DFT-LDA gives Zn₂Sn₂AsBi₃ [C2] an electronic density of states near the Fermi level (within about 0.4 eV) of 0.090 states/eV per atom and a maximum phonon frequency at Γ (simulation cell) of 238.4 cm^-1.

r2SCAN meta-GGA predicts that Zn2Y6Ga3Si [I4mm] (on the lattice of Mg2Y6Ga3Si) has an electronic density of states near the Fermi level (within about 0.4 eV) of 0.526 states/eV per atom.

vdW-DF-cx gives MoWGeSi₃ [P4/mmm] an electronic density of states near the Fermi level (within about 0.4 eV) of 0.143 states/eV per atom.

r2SCAN meta-GGA gives Pt₃Ba₂ [P3̄m1] an electronic density of states near the Fermi level (within about 0.4 eV) of 0.655 states/eV per atom and a maximum phonon frequency at Γ (simulation cell) of 163.1 cm^-1.

HSEsol predicts that Pd₈VTi [P4/m] has an electronic density of states near the Fermi level (within about 0.4 eV) of 0.481 states/eV per atom, a spin polarization ratio near the Fermi energy of 21.81 %, a largest atomic spin magnetic moment of 2.242 Bohr magnetons and a mixing enthalpy with respect to I4/m TiPd₄ and I4/m VPd₄ of -57.49 meV per atom.

DFT-LDA predicts that AlCu [Pmmn] has an electronic density of states near the Fermi level (within about 0.4 eV) of 0.268 states/eV per atom.

r2SCAN+SOC predicts that Al₂Cu₂PtAg₃ [Fmmm] has an electronic density of states near the Fermi level (within about 0.4 eV) of 0.314 states/eV per atom.

DFT (PBEsol) predicts that Mg₂Ca₇SrBa₂ [I4mm] has an electronic density of states near the Fermi level (within about 0.4 eV) of 1.267 states/eV per atom, an isotropic shear modulus μ (Hill approximation) of 8.41 GPa, a Hill-averaged Young's modulus of 21.57 GPa, a maximum phonon frequency at Γ (simulation cell) of 190.4 cm^-1, a mixing enthalpy with respect to P4/mmm BaCa₄Mg and P4/mmm BaSr₄Mg of 4.125 meV per atom and a Poisson's ratio νH in the Hill approximation of 0.282.

HSE06 hybrid DFT predicts that SnVHf [I4/mmm] has an electronic density of states near the Fermi level (within about 0.4 eV) of 0.441 states/eV per atom.

DFT (PBEsol) predicts that WGe₅C₆ [C222] (pressurized to 3 GPa) has an electronic density of states near the Fermi level (within about 0.4 eV) of 0.323 states/eV per atom.

TPSS predicts that Ni₄Ru₂PtIrSi₄ [I4mm] has an electronic density of states near the Fermi level (within about 0.4 eV) of 0.795 states/eV per atom, a spin polarization ratio near the Fermi energy of -8.08 % and a largest atomic spin magnetic moment of 0.504 Bohr magnetons.

AM05 gives Al₃TaTi₂ [P2/m] an electronic density of states near the Fermi level (within about 0.4 eV) of 0.709 states/eV per atom.